Simulation summary

## H/Si(100)-(2×1) with one H at each end of every dimer, reaction Si-H* + InEt3 → Si-InEt2* + C2H6 (ligand exchange on a hydrogen-ended surface), 1.18 nm² cell
r²SCAN+rVV10 results
change in the cell's outward dipole (at the transition state, from the surface before the step): 0.35 e Å
Hirshfeld charge of the reacting Si atom (at the transition state): 0.00 e
Hirshfeld charge of the reacting H atom (at the transition state): -0.03 e
Hirshfeld charge of the reacting In atom (at the transition state): 0.47 e
Hirshfeld charge of the reacting C atom (at the transition state): -0.15 e
change in the cell's outward dipole (after the step, with any gaseous product gone, from the surface before the step): 0.20 e Å